First-principles data

When Pd13Tl9 (P-3m1) (r2SCAN structure) is calculated with r²SCAN, the ρ₀λ product along a (constant mean free path approximation) is 25.2 ×10⁻¹⁶ Ω m², the c-axis ρ₀λ figure of merit in the constant-mean-free-path approximation is 23.9 ×10⁻¹⁶ Ω m² and the ρ0λ from the directionally averaged conductivity in the constant-mean-free-path approximation is 24.8 ×10⁻¹⁶ Ω m².

When vacancy-mediated W diffusion in Ti₅Si₃ (P6₃/mcm, no. 193) (Ti-substitutional, in a pair with V_Ti, rich limits at Δμi = 0 or zero vacancy formation energy, whichever is reached first, without other compounds) is calculated with PBEsol on r2SCAN geometries (remark: the same calculation in r2SCAN missed its lab check; diffusion in real samples may be far faster), the activation energy of diffusion with equilibrium vacancies, Ti-rich is 6.06 eV and the activation energy of diffusion with equilibrium vacancies, Si-rich is 4.72 eV.

When the reaction O-[C5H13O2Si]* + MoO2Cl2 → O-MoOCl2(O[C5H13O2Si])* at a full inhibitor layer of trimethoxy(propyl)silane (bound by Si(nPr)(OMe)3 + H* → SiC5H13O2* + CH4O; 2.0 per nm²), less one molecule per cell, on OH-terminated amorphous TiO₂ (4.1 OH nm⁻²) (cell footprint 1.46 nm²) is calculated with ωB97M-V//r2SCAN+rVV10 (remark: not checked against measurements; one patch of a glass that a learned potential made; other bonds change too), the final-state energy with products adsorbed, relative to reactants at infinite separation is -0.57 eV.

When Y2CuGe6 (Amm2) (r2SCAN structure, axes b < a < c) is calculated with r2SCAN + spin-orbit coupling, the ballistic conductance per unit area across the (001) plane is 0.226 ×10¹⁵ S/m², the ballistic conductance per unit area across the (100) plane is 0.338 ×10¹⁵ S/m², the ballistic conductance per unit area across the (010) plane is 0.355 ×10¹⁵ S/m², the ballistic conductance per unit area across the (110) plane is 0.315 ×10¹⁵ S/m², the ballistic conductance per unit area across the (101) plane is 0.335 ×10¹⁵ S/m² and the ballistic conductance per unit area across the (011) plane is 0.352 ×10¹⁵ S/m².

When wurtzite GaN with Gd on 8.33% of the cation sites ((0001) film at -2% biaxial strain, one quasi-random Ga44Gd4N48 cell) is calculated with GGA-PBEsol (remark: not checked against measurements), the kt2 (electromechanical coupling) is 1.2 %.

When the reaction Mg(PEt3)* + 2 Cl* → Mg vacancy + MgCl2(PEt3)(g) at a top Mg atom (originally bonded to 5 Cl) on (101̄4)-oriented MgCl₂ surface (simulation cell with a 1.56 nm² cross-section parallel to the surface) is calculated with r2SCAN+rVV10 (remark: not checked against measurements), the E_des of the etch product is 3.38 eV.

When the gas-phase protolysis Ni(acac)2 + N2H4 → Ni(NH2NH)(acac) + Hacac (Hacac: acetylacetone (enol), acac: acetylacetonate) is calculated with ωB97X-D3(BJ) (ωB97X-V for some structures) (remark: a ground state's spin is unsure; spin-contaminated), the TS entropy at 298 K and 1 bar relative to separated reactants (singlet pathway, step 2 of 2) is -180.5 J/(mol K) and the zero-point vibrational energy (ZPVE) of the transition state relative to the separated reactants for singlet step 2 of 2 is -4.8 kJ mol⁻¹.

When the etch step (*N)2(*NH)SiBr + HF(g) + H2O(g) → (*N)2(*NH)SiF + HBr(g) + H2O(g) (HF replacing Br, with H2O as the proton's relay) on β-Si3N4(0001) with 6.0 NH2 and 6.0 NH per nm² (1.50 nm² cell) is calculated with r2SCAN+rVV10 (remark: the saddle covers only part of the step; so low a frequency is only rough), the ν_imag(TS) (lower bound) is 60 cm^-1.